Formula  Space group  Functional  Maximum phonon frequency (PBEsol) [1/cm]  Most negative imaginary-mode wavenumber calculated with the PBEsol functional (0 if none) [1/cm]  PBEsol frequency of the lowest zone-center optical mode (imaginary given as negative) [1/cm]
rhombohedral La2FeAlO6  R-3  PBEsol, harmonic  698  0  57